| crystal | case | method | remark | result |
|---|---|---|---|---|
| an O vacancy near the interface of Al2O3 on GaN(0001) | 3.8 Å into the amorphous Al2O3 from interface 2, the N face, (000-1), of GaN against Al2O3, at a site bonded to 4 Al | HISS | one site in one model; the glass itself may hold the carrier; not converged with the cell's size; a lower structure may be missing; the same calculation in HSE06 missed its lab check | defect transition level (+2/0) above E_V of GaN 3.92 eV |
| interstitial H near the Si3N4/GaN interfaces on both polar faces | interface 2: Si3N4 on N-face GaN(000-1), distance into amorphous Si3N4: 1.8 Å, coordination at charge +1: 1 N, at charge -1: 1 Si | HSE06 hybrid DFT | one site in one model; one charge is only metastable; its depth differs with its charge; this method missed its lab check | defect transition level (+1/-1) above E_V of GaN 3.40 eV; trap level (+1/-1) below E_C of GaN -0.19 eV; E(+1/-1) − E_V, with E_V of amorphous Si3N4 3.06 eV; (+1/-1) charge transition level below the CBM of amorphous Si3N4 1.38 eV |
| interstitial H near the SiO2/GaN interfaces on both polar faces | defect 5.0 Å deep in GaN from interface 1, gallium face (0001) in contact with SiO2, attached to 1 N when its charge is +1 and 3 Ga when it is -1 | r2SCAN meta-GGA | one site in one model; the same calculation in HSE06 missed its lab check | defect transition level (+1/-1) above E_V of GaN 2.24 eV |
| interstitial H in the near-interface region of a pseudomorphic Al0.25Ga0.75N/GaN(0001) heterostructure | 2.5 Å into the Al0.25Ga0.75N from interface 1, the Ga face, (0001), of GaN against Al0.25Ga0.75N, bonded to 1 N at charge +1, bonded to 3 Ga at charge -1 | r2SCAN meta-GGA | one site in one model; the same calculation in HSE06 missed its lab check | defect transition level (+1/-1) above E_V of GaN 2.12 eV |